Rh2Y2Mg in Immm
functional: optPBE-vdW
volume: 21.1 A^3/atom

Si2GeSn in P3m1, (10-10)-plane biaxial strain: -3%, cell clamped out of plane
functional: AM05
DOS near EF (about ±0.2 eV): 0.136 states/eV per atom
unscreened plasma energy averaged over polarisation directions: 1.652 eV
direction-averaged ρλ: 75.93 10⁻¹⁶ Ω m²

Al3InN3P in Pm, (001) biaxial strain, ε = -0.75%
functional: r2SCANh
calculated direct band gap: 0.755 eV

Au2LaSrP2 in P-3m1, -1.2% [11-20] uniaxial strain
functional: r2SCAN-L
calculated band gap: 0.00 eV